{"formula": "MoBr2F", "sg": "C2/c", "xc": "r2SCAN+U+rVV10", "E_f [eV/atom]": -1.40}
{"formula": "Ti3VFe4Sb4", "sg": "P-43m", "xc": "DFT-r2SCAN", "largest atomic magnetic moment [μB]": 2.03, "volume magnetization μ_0M [T]": 0.16, "magnitude of the spin polarisation of the Fermi-level density of states [%]": 91}
{"formula": "Cs48CrAg15Te16", "sg": "I4mm", "xc": "DFT-r2SCAN", "remark": "the magnetic order is undecided", "largest atomic magnetic moment [μB]": 4.84, "volume magnetization μ_0M [T]": 0.01, "energy advantage of parallel spin alignment over the best alternative arrangement [meV per magnetic atom]": 0.0}
{"formula": "Ta2ReSi", "sg": "P4_2/nbc", "xc": "DFT-r2SCAN", "ρ_calc [g/cc]": 15.25, "decomposition energy (negative if stable) [meV/atom]": 189, "cohesive energy [eV/atom]": 7.43, "electronic density of states at the Fermi level N(E_F) [per eV per atom]": 0.47}